Calculations on a Ge₂HfNi(100) slab (P4/nmm, no. 129) (film 5.7 angstroms in thickness) with DFT-HSE06 yield a computed band gap of 0.00 eV.

Calculations on a F₆FeFr₃(110) slab (Fm3̄m, no. 225) (film 13.5 angstroms in thickness) with DFT-HSE06 yield a computed band gap of 5.10 eV.

With DFT-HSE06, we obtain for GdVO4 (I41/amd) a computed band gap of 4.46 eV.

With DFT-r2SCAN, we obtain for an Au₄HfMg₃(110) slab (P4/mmm, no. 123) (film 9.1 angstroms in thickness) a computed band gap of 0.00 eV.